Computed values

crystal  symmetry  case  functional  result
B₂Al₄P₅As  P3m1  biaxially strained by -0.75% in the (0001) plane  GGA-PBEsol  energy relative to the unstrained cell 1.194 meV/atom; mean in-plane stress, positive in tension -1.449 GPa
BC8 Si  -  uniaxial [001] strain of -1.5%  SG4  energy relative to the unstrained cell 2.178 meV/atom; uniaxial stress, positive in tension -2.469 GPa
GaAl₃N₃P  Cm  biaxially strained by -3% in the (010) plane  r²SCAN  energy relative to the unstrained cell 22.10 meV/atom; mean in-plane stress, positive in tension -9.206 GPa
Mg₅SSeTe₃  R3m  uniaxial [0001] strain of +0.8%  LDA  energy relative to the unstrained cell 0.341 meV/atom; uniaxial stress, positive in tension 0.484 GPa
alpha-Si₃N₄  -  biaxially strained by +3% in the (112̄0) plane  r²SCAN  energy relative to the unstrained cell 28.15 meV/atom; mean in-plane stress, positive in tension 14.01 GPa
Zn₂PBr  I4̄2d  uniaxial [001] strain of -1%  r²SCAN  energy relative to the unstrained cell 0.324 meV/atom; uniaxial stress, positive in tension -0.440 GPa
Nb₅Ga  P2/m  uniaxial [100] strain of +1.5%  MACE-MPA-0 (machine-learned potential)  energy relative to the unstrained cell 1.380 meV/atom; uniaxial stress, positive in tension 1.699 GPa
PbGe₈Si₃  P3m1  strained +2.25% in shear between [11̄00] and [112̄0]  r²SCAN  energy relative to the unstrained cell 1.706 meV/atom; shear stress 1.047 GPa